First-principles data

compound & space group & case & method & remark & ΔE$_{sub}$ [eV] \\
\hline
RbMnO$_{4}$ (rubidium permanganate) & Pnma & $\mathrm{Re_{Mn}}$, 1/4 substitution & DFT-LDA & doubtful: it includes the strain energy of another functional's geometry & -1.73 \\
Nb1 Pd3 Zn2 & P4/mmm & $\mathrm{Ta_{Nb}}$, 1/4 substitution & PET-OMAD-S (machine-learned potential) & - & -0.02 \\
Se4 Ti1 Zr1 & P2/m & $\mathrm{Sb_{Ti}}$, 1/4 substitution & PET-OMAD-S (machine-learned potential) & doubtful: it includes the strain energy of another functional's geometry & 3.02 \\
O1 Sc6 Y2 & Fm$\bar{3}$m & $\mathrm{Ti_{Y}}$, 1/8 substitution & DFT (r2SCAN) & - & 0.16 \\
Mo3 S2 Te6 W1 & Pm & $\mathrm{Nb_{Mo}}$ (site 3 of 3), 1/6 substitution & HSE06+D3(BJ) & - & -0.97 \\
Pd4Si & Fdd2 & Sn substituting for Si, 1 in 6 & DFT (r2SCAN) & doubtful: it includes the strain energy of another functional's geometry & 0.80 \\
B2 TiRu & - & $\mathrm{Gd_{Ti}}$, 1/16 substitution & SOGGA & doubtful: it includes the strain energy of another functional's geometry & 2.18 \\
C7 Ta4 Zr3 & Cm & $\mathrm{Hf_{Zr}}$ (site 2 of 3), 1/9 substitution & DFT-LDA & doubtful: it includes the strain energy of another functional's geometry & -0.22 \\
Hg3 Se1 Te2 & P3m1 & $\mathrm{Sb_{Te}}$ (site 3 of 4), 1/16 substitution & DFT (PBEsol) & doubtful: it includes the strain energy of another functional's geometry & 0.77 \\
BaAu2GaGe & Cmme & Sn substituting for Ga, 1 in 6 & hybrid DFT (HSE06) & - & -0.02 \\
stannite Cu$_{2}$HgSnSe$_{4}$ & - & $\mathrm{Mn_{Cu}}$, 1/8 substitution & r²SCAN+rVV10 & - & -0.55 \\
wurtz-stannite Cu$_{2}$CdSiSe$_{4}$ & - & $\mathrm{Bi_{Si}}$, 1/4 substitution & PET-OMAD-S (machine-learned potential) & - & 1.40 \\
Au1 C2 Cu1 V4 & P$\bar{6}$m2 & $\mathrm{Pt_{Cu}}$, 1/4 substitution & PET-OMat-S (machine-learned potential) & - & -1.33 \\
L12 NbRu3 & Pm-3m & Al substituting for Ru, 1 in 24 & optB88-vdW & doubtful: it includes the strain energy of another functional's geometry & -1.01 \\
Ca1 Pd2 Sb1 & Pnma & $\mathrm{Zr_{Ca}}$, 1/8 substitution & r²SCAN-L & doubtful: it includes the strain energy of another functional's geometry & 0.98 \\
Hf3 Si8 Ti3 W2 & Pm & $\mathrm{In_{Si}}$ (site 8 of 8), 1/16 substitution & DFT (r2SCAN) & - & 1.49 \\